Ba<sub>3</sub>ZnNb<sub>2</sub>O<sub>9</sub> (barium zinc niobium oxide) (P-3m1), oxygen-site vacancy (V<sub>O</sub>), Wyckoff position 6i (0.17, 0.83, 0.68), at the chemical potential limit that most favours the defect
functional: r²SCAN with HSE06 band edges
remark: further charges may be stable
defect formation energy with E<sub>F</sub> halfway between the VBM and CBM: -1.04 eV

Li5La5Si4N12 (P-4b2), P on Si's site, in the growth that favours it most
functional: r²SCAN with HSE06 band edges
defect formation energy with E<sub>F</sub> halfway between the VBM and CBM: -0.45 eV

α-hafnium tungstate, hafnium-site vanadium, in the growth limit that most favours this defect
functional: r²SCAN with HSE06 band edges
defect formation energy with E<sub>F</sub> halfway between the VBM and CBM: 0.90 eV

rhombohedral ZnInGaO₄ (R3m, no. 160), potassium replacing zinc, in the growth that favours it most
functional: r²SCAN with HSE06 band edges
remark: further charges may be stable
defect formation energy with E<sub>F</sub> halfway between the VBM and CBM: 3.04 eV

Ba<sub>2</sub>LaTaO<sub>6</sub> (C2/m), hydrogen interstitial defect (H<sub>i</sub>), in the growth limit that most favours this defect
functional: r²SCAN with HSE06 band edges
defect formation energy with E<sub>F</sub> halfway between the VBM and CBM: 0.70 eV

AlVO<sub>4</sub> (aluminium orthovanadate) (I-4), vanadium-site molybdenum (Mo<sub>V</sub>), in the growth limit that most favours this defect
functional: r²SCAN with HSE06 band edges
remark: further charges may be stable
defect formation energy with E<sub>F</sub> halfway between the VBM and CBM: 0.68 eV

ilmenite-type TiSnO<sub>3</sub>, oxygen-site chlorine (Cl<sub>O</sub>), in the growth limit that most favours this defect
functional: r²SCAN+rVV10 with HSE06 band edges
remark: further charges may be stable
defect formation energy with E<sub>F</sub> halfway between the VBM and CBM: 1.05 eV

langasite-type La<sub>3</sub>Ga<sub>5</sub>SnO<sub>14</sub>, tin-site antimony (Sb<sub>Sn</sub>), in the growth limit that most favours this defect
functional: r²SCAN with HSE06 band edges
remark: By its imaginary polar vibration the perfect crystal would distort at 0 K, and these numbers are for the undistorted form
defect formation energy with E<sub>F</sub> halfway between the VBM and CBM: -0.97 eV

Li<sub>2</sub>GeF<sub>6</sub> (lithium hexafluorogermanate) (P4<sub>2</sub>/mnm), germanium-site antimony (Sb<sub>Ge</sub>), in the growth limit that most favours this defect
functional: r²SCAN with HSE06 band edges
defect formation energy with E<sub>F</sub> halfway between the VBM and CBM: 0.22 eV

Cu<sub>2</sub>O<sub>3</sub> (copper sesquioxide) (Fdd2), copper-site vanadium, atomic chemical potentials pinned by the products of host decomposition
functional: r²SCAN with HSE06 band edges
remark: further charges may be stable
defect formation energy with E<sub>F</sub> halfway between the VBM and CBM: -0.03 eV

L-antimony(III) oxide fluoride (Pnma), fluorine on the oxygen site (F<sub>O</sub>), in the growth limit that most favours this defect
functional: r²SCAN+rVV10 with HSE06 band edges
defect formation energy with E<sub>F</sub> halfway between the VBM and CBM: 0.64 eV

Na<sub>4</sub>PbO<sub>4</sub> (sodium orthoplumbate) (P-1), lead on the sodium site (Pb<sub>Na</sub>), Wyckoff position 2i (0.24, 0.98, 0.57), at the chemical potential limit that most favours the defect
functional: r²SCAN with HSE06 band edges
remark: further charges may be stable
defect formation energy with E<sub>F</sub> halfway between the VBM and CBM: 0.46 eV

Li5TlO4 (P42/nmc), Cl on O's site, site 8g at 0.25 0.64 0.02, in the growth that favours it most
functional: r²SCAN with HSE06 band edges
remark: further charges may be stable
defect formation energy with E<sub>F</sub> halfway between the VBM and CBM: 0.49 eV

ScInO<sub>3</sub> (R-3), scandium-site magnesium (Mg<sub>Sc</sub>), in the growth limit that most favours this defect
functional: r²SCAN with HSE06 band edges
defect formation energy with E<sub>F</sub> halfway between the VBM and CBM: 0.42 eV

Y<sub>2</sub>MoO<sub>3</sub>(SeO<sub>3</sub>)<sub>3</sub> (P-1), molybdenum-site niobium (Nb<sub>Mo</sub>), in the growth limit that most favours this defect
functional: r²SCAN with HSE06 band edges
remark: further charges may be stable
defect formation energy with E<sub>F</sub> halfway between the VBM and CBM: 0.76 eV

BaTaF7 (Pa-3), W on Ta's site, in the growth that favours it most
functional: r²SCAN with HSE06 band edges
defect formation energy with E<sub>F</sub> halfway between the VBM and CBM: -1.14 eV